Simulation summary

r2SCAN+D4 run on IrTeBr (C2/m, no. 12) finished: E_form = -0.31 eV per atom